Calculated properties

formula  system  theory  remark  result
α-cristobalite SiO2(101) with a single-silanol density of 4.9 nm⁻²  band of the C-C stretch of CH bonded to two C and Ru (mixed with the bend of CH bonded to two C and Ru; the higher in wavenumber of 2 such; 2 modes per cell) at the reacting site before the step O-Ru(C5H5)(CO)2* + H2O → O-Ru(OH)(CO)2* + CpH (earlier: RuCpEt(CO)2 binds at O-H and loses Et as C2H6), 1.6 nm² surface cell  PBEsol  not checked against measurements  IR band intensity per simulation cell (electric field along the surface normal) 0.4 km/mol
chlorinated (-111) surface of monoclinic HfO2 carrying 2.3 terminal (singly bonded) and 6.9 bridging Cl per nm²  C atom (bonded to 3 H and O) of intact adsorbed MeOH, surface coverage 0.76 nm⁻²  HSE06 ΔSCF on r2SCAN+rVV10 geometries  not checked against measurements  C 1s ΔBE vs. C bonded to 3 H and O in MeOH gas -0.15 eV